rock-salt InP (space group Fm-3m) / MACE-MPA-0 (machine-learned potential) / aggregate compressional wave velocity V_P 4.763 km/s / polycrystalline shear wave velocity 2.526 km/s / Debye temperature from elastic wave velocities 304.2 K [measured: InP (F-43m): transverse speed of sound = 3.08 km/s; InP (zincblende, F-43m): longitudinal speed of sound = 5.13 km/s (300 K), Debye temperature = 321 K (300 K)]
PbFeBe4 (space group No. 216) / PET-OMat-S (machine-learned potential) / aggregate compressional wave velocity V_P 5.420 km/s / polycrystalline shear wave velocity 2.968 km/s / Debye temperature from elastic wave velocities 446.6 K
KBa2O6I (space group Fm-3m) / PBEsol / aggregate compressional wave velocity V_P 4.755 km/s / polycrystalline shear wave velocity 2.416 km/s / Debye temperature from elastic wave velocities 320.8 K
GaFeMnV (space group No. 216) / PET-OMat-S (machine-learned potential) / aggregate compressional wave velocity V_P 6.318 km/s / polycrystalline shear wave velocity 3.444 km/s / Debye temperature from elastic wave velocities 499.5 K
Pt3La (space group No. 221) / PET-OMat-S (machine-learned potential) / aggregate compressional wave velocity V_P 3.482 km/s / polycrystalline shear wave velocity 1.660 km/s / Debye temperature from elastic wave velocities 208.4 K
Ti6Ga2O (space group Fm-3m) / r2SCAN / aggregate compressional wave velocity V_P 6.380 km/s / polycrystalline shear wave velocity 3.281 km/s / Debye temperature from elastic wave velocities 446.4 K
OsTiSr2O6 (space group No. 225) / PET-OMat-S (machine-learned potential) / aggregate compressional wave velocity V_P 6.547 km/s / polycrystalline shear wave velocity 3.502 km/s / Debye temperature from elastic wave velocities 502.2 K
AlNiMnNb (space group No. 216) / MACE-MPA-0 (machine-learned potential) / aggregate compressional wave velocity V_P 5.626 km/s / polycrystalline shear wave velocity 2.884 km/s / Debye temperature from elastic wave velocities 403.9 K